r2SCAN meta-GGA predicts that amorphous Ta27Te73 oxide (remark: a learned potential made the glass) has a static relative permittivity εr of 24.0.
r2SCAN meta-GGA predicts that glassy 58.6HfO2–14.9Al2O3–26.4TiO2 (mol%) (remark: a learned potential made the glass) has a static relative permittivity εr of 17.9.
r2SCAN meta-GGA predicts that glassy 31.5In2O3–26Ga2O3–42.5ZnO (mol%) (remark: a learned potential made the glass) has a static relative permittivity εr of 12.3.
r2SCAN meta-GGA gives glassy 74.2HfO2–13.8La2O3–11.9Al2O3 (mol%) (remark: a learned potential made the glass) a static relative permittivity εr of 17.5.